Pt$_{6}$AgAu [#123], ε$_{biax}$ = +3% in the (001) plane, all other strains zero by EAM (force field) → strain energy 39.04 meV atom⁻¹, mean in-plane stress σ$_{∥}$ (positive = tensile) 12.07 GPa